Computed values

Crystal; Symmetry; Case; Theory; Remark; Result; measured
CaNi2O5; Pmmn; (100) surface, 3.6 Å film; DFT (PBEsol); -; highest spin moment of any atom 0.578 Bohr magnetons; -
tetragonal ADA (H₆AsNO₄); -; substitutional S on the N site (S_N), 1 in every 4 substituted; r²SCAN+D3(BJ)-ATM; doubtful: the cell's symmetry or starting geometry may have kept it from a lower structure; highest spin moment of any atom 0.163 Bohr magnetons; -
Cu₄O₃; I4₁/amd; substitutional Cr on the Cu site (Cr_Cu) (2-fold site), 1 in every 16 substituted; HSE06 hybrid DFT; doubtful: differences from other cells or methods may come from unequal k-meshes, smearings or other settings; highest spin moment of any atom 3.432 Bohr magnetons; -
Ir₂UGe₂; P4/nmm; (100) facet, 4.1 Å thin film; HSE06 hybrid DFT; "not the ground state; doubtful: the result may have an error that comes from the set-up or the analysis"; highest spin moment of any atom 1.947 Bohr magnetons; -
MnNi2S6; C2/m; sheet, 2 layers; HSE06 hybrid DFT; -; highest spin moment of any atom 3.321 Bohr magnetons; -
RuVBaO₆; P312; (112̄0) facet, 10.2 Å thin film; HSE12; not the ground state; highest spin moment of any atom 1.249 Bohr magnetons; -
PuOCl; P4/nmm; (100) facet, 9.8 Å thin film; PBEsol+U+SOC; doubtful: differences from other cells or methods may come from unequal k-meshes, smearings or other settings; "highest spin moment of any atom 4.737 Bohr magnetons; magnitude of the largest atomic orbital magnetic moment 3.933 Bohr magnetons"; -
NaMnBi; P4/nmm; -; r2SCAN meta-GGA; -; highest spin moment of any atom 4.083 Bohr magnetons; ordered moment = 4.58 μB (PbFCl type, for Mn, extrapolated to 0 K)